According to vdW-DF2, hexafluoroacetylacetone (enol) adsorbed on bare θ-TaN(0001), ending in Ta (molecularly adsorbed at 1.12 per nm²) (remark: the surface is metastable, as it has a lower form; at best metastable, as a reacted form is lower in r2SCAN+rVV10) has a shortest bond from adsorbate O to surface Ta of 2.14 Å.